Computed values

We ran PET-MAD-S 1.6 (machine-learned potential) on NbTaCN (space group P3m1) and found that its Voigt–Reuss–Hill shear modulus is 169.0 GPa, its Hill-averaged Young's modulus is 419.1 GPa, its single-crystal elastic constant C11 is 483.3 GPa, its single-crystal elastic constant C12 is 170.0 GPa, its single-crystal elastic constant C13 is 130.7 GPa and its single-crystal elastic constant C33 is 588.9 GPa.
When Al8LaCa (space group Cmmm) is calculated with PET-OMat-S (machine-learned potential), the Voigt–Reuss–Hill shear modulus is 22.80 GPa and the Hill-averaged Young's modulus is 60.93 GPa.
We ran PET-OMat-S (machine-learned potential) on CoMgO2 (space group Pmc21) (remark: not the ground state) and found that its Voigt–Reuss–Hill shear modulus is 36.67 GPa and its Hill-averaged Young's modulus is 99.89 GPa.
We ran MACE-MPA-0+D3(BJ) (machine-learned potential) on In7N2P3As2 (space group Cm) and found that its Voigt–Reuss–Hill shear modulus is 26.67 GPa and its Hill-averaged Young's modulus is 71.46 GPa.
We ran PET-OMat-S (machine-learned potential) on HfBaCs2S4 (space group P-3m1) and found that its Voigt–Reuss–Hill shear modulus is 12.03 GPa, its Hill-averaged Young's modulus is 31.01 GPa, its single-crystal elastic constant C11 is 44.66 GPa, its single-crystal elastic constant C12 is 23.68 GPa, its single-crystal elastic constant C13 is 10.87 GPa and its single-crystal elastic constant C33 is 42.34 GPa.
When PbSi4C4Sn (space group Imm2) is calculated with MACE-MPA-0 (machine-learned potential), the Voigt–Reuss–Hill shear modulus is 47.08 GPa and the Hill-averaged Young's modulus is 126.6 GPa.
Experimentally, ZrO2 (Fm-3m) has a Young's modulus of 200 GPa (cubic, ceramic, 293 K), a C11 of 410 GPa (cubic, single crystal, Y2O3-stabilised, 4-20 wt% Y2O3), a C12 of 110 GPa (cubic, single crystal, Y2O3-stabilised, 4-20 wt% Y2O3) and a C44 of 60 GPa (cubic, single crystal, Y2O3-stabilised, 4-20 wt% Y2O3). Experimentally, ZrO2 (monoclinic, P21/c) has a shear modulus of 96.3 GPa (polycrystal, 298 K). When ZrO2 (space group Fm-3m) is calculated with LDA, the Voigt–Reuss–Hill shear modulus is 120.2 GPa, the Hill-averaged Young's modulus is 314.0 GPa, the single-crystal elastic constant C11 is 586.1 GPa, the single-crystal elastic constant C12 is 112.9 GPa and the single-crystal elastic constant C44 is 73.55 GPa.
We ran PET-OMat-S (machine-learned potential) on CoTaSi2 (space group Pmmm) and found that its Voigt–Reuss–Hill shear modulus is 41.08 GPa, its Hill-averaged Young's modulus is 114.3 GPa, its Voigt-Reuss-Hill Poisson ratio ν_VRH is 0.392, its aggregate compressional wave velocity VP is 5.008 km/s, its transverse wave speed cT in a polycrystalline solid is 2.112 km/s and its Debye temperature (elastic) is 299.8 K.
When ZnCd2MgSe4 (space group Cm) is calculated with PET-OMat-S (machine-learned potential), the Voigt–Reuss–Hill shear modulus is 17.91 GPa, the Hill-averaged Young's modulus is 47.61 GPa, the Voigt-Reuss-Hill Poisson ratio ν_VRH is 0.329, the aggregate compressional wave velocity VP is 3.844 km/s, the transverse wave speed cT in a polycrystalline solid is 1.941 km/s and the Debye temperature (elastic) is 214.6 K.
When Ag2Ni (space group Immm) is calculated with PET-OMat-S (machine-learned potential), the Voigt–Reuss–Hill shear modulus is 31.86 GPa, the Hill-averaged Young's modulus is 87.44 GPa, the Voigt-Reuss-Hill Poisson ratio ν_VRH is 0.372, the aggregate compressional wave velocity VP is 3.973 km/s, the transverse wave speed cT in a polycrystalline solid is 1.793 km/s and the Debye temperature (elastic) is 242.3 K.
We ran SevenNet-0 (machine-learned potential) on NiPd3 (space group Pm-3m) and found that its Voigt–Reuss–Hill shear modulus is 57.90 GPa, its Hill-averaged Young's modulus is 157.8 GPa, its single-crystal elastic constant C11 is 225.9 GPa, its single-crystal elastic constant C12 is 174.2 GPa, its single-crystal elastic constant C44 is 98.49 GPa and its Voigt-Reuss-Hill Poisson ratio ν_VRH is 0.363.
We ran PET-OMat-S (machine-learned potential) on Ir3Ni3GeSi2 (space group P-6) and found that its Voigt–Reuss–Hill shear modulus is 71.30 GPa, its Hill-averaged Young's modulus is 193.1 GPa, its single-crystal elastic constant C11 is 284.9 GPa, its single-crystal elastic constant C12 is 170.3 GPa, its single-crystal elastic constant C13 is 190.0 GPa and its single-crystal elastic constant C33 is 319.8 GPa.
We ran PET-OMat-S (machine-learned potential) on NbTa3N4O4 (space group Cm) and found that its Voigt–Reuss–Hill shear modulus is 67.70 GPa, its Hill-averaged Young's modulus is 184.3 GPa, its Voigt-Reuss-Hill Poisson ratio ν_VRH is 0.361, its aggregate compressional wave velocity VP is 6.407 km/s, its transverse wave speed cT in a polycrystalline solid is 2.990 km/s and its Debye temperature (elastic) is 417.8 K.
When h-ScN (space group P63/mmc) (started as wurtzite) is calculated with PBE, the Voigt–Reuss–Hill shear modulus is 69.80 GPa, the Hill-averaged Young's modulus is 182.9 GPa, the energy relative to the rock-salt phase is 101.5 meV/atom, the Voigt-Reuss-Hill Poisson ratio ν_VRH is 0.310 and the aggregate compressional wave velocity VP is 8.395 km/s.
When Mg2SeTe (space group Pmn21) is calculated with PBEsol, the Voigt–Reuss–Hill shear modulus is 12.63 GPa, the Hill-averaged Young's modulus is 34.38 GPa, the Voigt-Reuss-Hill Poisson ratio ν_VRH is 0.361, the aggregate compressional wave velocity VP is 4.021 km/s and the transverse wave speed cT in a polycrystalline solid is 1.876 km/s.
When In2CaSbP (space group P63mc) is calculated with MACE-MPA-0 (machine-learned potential), the Voigt–Reuss–Hill shear modulus is 19.51 GPa, the Hill-averaged Young's modulus is 50.58 GPa, the single-crystal elastic constant C11 is 64.37 GPa, the single-crystal elastic constant C12 is 23.22 GPa, the single-crystal elastic constant C13 is 33.07 GPa and the single-crystal elastic constant C33 is 65.67 GPa.
When PtNbSi (space group F-43m) is calculated with MACE-MPA-0 (machine-learned potential), the Voigt–Reuss–Hill shear modulus is 18.99 GPa, the Hill-averaged Young's modulus is 55.07 GPa, the single-crystal elastic constant C11 is 214.1 GPa, the single-crystal elastic constant C12 is 169.6 GPa, the single-crystal elastic constant C44 is 17.06 GPa and the Voigt-Reuss-Hill Poisson ratio ν_VRH is 0.450.
When Nb3TaN4 (space group Cmmm) is calculated with PET-MAD-S 1.6 (machine-learned potential), the Voigt–Reuss–Hill shear modulus is 78.67 GPa and the Hill-averaged Young's modulus is 213.7 GPa.
Measurements on MgO (periclase, Fm-3m) find a shear modulus of 131 GPa (298 K, VRH aggregate from single-crystal moduli). Measurements on unstrained MgO (cubic, Fm-3m) find a Young's modulus of 320 GPa and a Poisson's ratio of 0.18. We ran MACE-MPA-0 (machine-learned potential) on zinc-blende MgO (on the lattice of ZnO) and found that its Voigt–Reuss–Hill shear modulus is 51.36 GPa, its Hill-averaged Young's modulus is 131.9 GPa, its single-crystal elastic constant C11 is 135.8 GPa, its single-crystal elastic constant C12 is 84.52 GPa, its single-crystal elastic constant C44 is 81.51 GPa and its Voigt-Reuss-Hill Poisson ratio ν_VRH is 0.284.
We ran MACE-MPA-0 (machine-learned potential) on PdO2 (space group I41/amd) and found that its Voigt–Reuss–Hill shear modulus is 43.60 GPa, its Hill-averaged Young's modulus is 117.6 GPa, its E − E_rutile is 109.7 meV/atom, its Voigt-Reuss-Hill Poisson ratio ν_VRH is 0.349, its aggregate compressional wave velocity VP is 5.641 km/s and its transverse wave speed cT in a polycrystalline solid is 2.718 km/s.
In experiments on BP (F-43m), the shear modulus is 136 GPa and the Young's modulus is 324 GPa. When wurtzite BP (space group P63mc) is calculated with revPBE+D3(BJ), the Voigt–Reuss–Hill shear modulus is 172.1 GPa, the Hill-averaged Young's modulus is 389.2 GPa, the single-crystal elastic constant C11 is 432.4 GPa, the single-crystal elastic constant C12 is 64.31 GPa and the single-crystal elastic constant C13 is 23.74 GPa.
We ran PBE on GaScN2 (space group R-3m) and found that its Voigt–Reuss–Hill shear modulus is 91.45 GPa, its Hill-averaged Young's modulus is 238.3 GPa, its single-crystal elastic constant C11 is 398.2 GPa, its single-crystal elastic constant C12 is 126.1 GPa and its single-crystal elastic constant C13 is 89.48 GPa.
We ran MACE-MPA-0 (machine-learned potential) on CaMnSbBr (space group Pmm2) (remark: not the ground state) and found that its Voigt–Reuss–Hill shear modulus is 12.89 GPa, its Hill-averaged Young's modulus is 34.45 GPa, its Voigt-Reuss-Hill Poisson ratio ν_VRH is 0.336, its aggregate compressional wave velocity VP is 3.537 km/s, its transverse wave speed cT in a polycrystalline solid is 1.757 km/s and its Debye temperature (elastic) is 190.0 K.
We ran r2SCAN on Cr2ZnO4 (space group I41/amd) and found that its Voigt–Reuss–Hill shear modulus is 77.58 GPa, its Hill-averaged Young's modulus is 206.1 GPa, its max. atomic spin moment ms is 2.406 Bohr magnetons, its Voigt-Reuss-Hill Poisson ratio ν_VRH is 0.328 and its aggregate compressional wave velocity VP is 7.506 km/s.
When BiLi3 (space group P63/mmc) is calculated with PBEsol, the Voigt–Reuss–Hill shear modulus is 21.42 GPa, the Hill-averaged Young's modulus is 49.78 GPa, the single-crystal elastic constant C11 is 63.45 GPa, the single-crystal elastic constant C12 is 12.77 GPa and the single-crystal elastic constant C13 is 0.29 GPa.
When CuGaSSe (space group Pmm2) is calculated with PET-MAD-S 1.6 (machine-learned potential), the Voigt–Reuss–Hill shear modulus is 32.02 GPa, the Hill-averaged Young's modulus is 83.69 GPa, the Voigt-Reuss-Hill Poisson ratio ν_VRH is 0.307, the aggregate compressional wave velocity VP is 4.780 km/s, the transverse wave speed cT in a polycrystalline solid is 2.523 km/s and the Debye temperature (elastic) is 308.6 K.
We ran MACE-MPA-0 (machine-learned potential) on Fe4Cr (space group C2/m) and found that its Voigt–Reuss–Hill shear modulus is 89.28 GPa and its Hill-averaged Young's modulus is 231.0 GPa.
When Zr2YNaO6 (space group Pmm2) is calculated with SevenNet-l3i5 (machine-learned potential), the Voigt–Reuss–Hill shear modulus is 14.78 GPa, the Hill-averaged Young's modulus is 41.87 GPa, the Voigt-Reuss-Hill Poisson ratio ν_VRH is 0.417, the aggregate compressional wave velocity VP is 4.961 km/s, the transverse wave speed cT in a polycrystalline solid is 1.875 km/s and the Debye temperature (elastic) is 254.5 K.
When NiCoRu2Si8 (space group R3m) is calculated with MACE-MPA-0 (machine-learned potential), the Voigt–Reuss–Hill shear modulus is 19.91 GPa, the Hill-averaged Young's modulus is 57.43 GPa, the single-crystal elastic constant C11 is 191.2 GPa, the single-crystal elastic constant C12 is 142.7 GPa, the single-crystal elastic constant C13 is 151.5 GPa and the single-crystal elastic constant C33 is 230.1 GPa.
When CdLa (space group Pm-3m) (on the lattice of LaZn) is calculated with SevenNet-0 (machine-learned potential), the Voigt–Reuss–Hill shear modulus is 8.12 GPa, the Hill-averaged Young's modulus is 23.48 GPa, the single-crystal elastic constant C11 is 72.26 GPa, the single-crystal elastic constant C12 is 71.30 GPa, the single-crystal elastic constant C44 is 24.82 GPa and the Voigt-Reuss-Hill Poisson ratio ν_VRH is 0.445.
When InY6BN8 (space group C2/m) is calculated with PET-MAD-S 1.6 (machine-learned potential), the Voigt–Reuss–Hill shear modulus is 45.79 GPa, the Hill-averaged Young's modulus is 120.3 GPa, the Voigt-Reuss-Hill Poisson ratio ν_VRH is 0.314, the aggregate compressional wave velocity VP is 5.661 km/s, the transverse wave speed cT in a polycrystalline solid is 2.948 km/s and the Debye temperature (elastic) is 396.5 K.
We ran PET-MAD-S 1.6+D3(BJ) (machine-learned potential) on InGaSeTe (space group P-6m2) and found that its Voigt–Reuss–Hill shear modulus is 16.07 GPa, its Hill-averaged Young's modulus is 40.31 GPa, its single-crystal elastic constant C11 is 72.62 GPa, its single-crystal elastic constant C12 is 21.45 GPa, its single-crystal elastic constant C13 is 10.19 GPa and its single-crystal elastic constant C33 is 35.66 GPa.